crystal & space group & system & method & result \\
\hline
Ga$_{3}$PAsSb & P3m1 & fixed In$_{3}$PAsSb cell & GGA-PBEsol & VRH shear modulus G 25.80 GPa; polycrystalline Young's modulus (Hill) 53.31 GPa; elastic tensor component C$_{11}$ 53.72 GPa; elastic tensor component C$_{12}$ 4.70 GPa; elastic tensor component C$_{13}$ -1.02 GPa; elastic tensor component C$_{33}$ 58.46 GPa \\
Rb$_{2}$Cs$_{2}$Se$_{3}$S$_{3}$ & Cm & - & GGA-PBE & VRH shear modulus G 5.70 GPa; polycrystalline Young's modulus (Hill) 14.62 GPa; VRH Poisson's ratio 0.281; polycrystalline longitudinal sound velocity 2.307 km s⁻¹; transverse elastic wave velocity in the polycrystal 1.273 km s⁻¹ \\
K$_{4}$HBr$_{3}$ & P4/mmm & - & PBE+D3 & V/N 35 Å^3/atom \\
Ag$_{2}$CuSn & Pmm2 & - & PET-OMat-S (machine-learned potential) & softest optical mode frequency at q = 0 (negative if unstable) 47.92 cm^-1 \\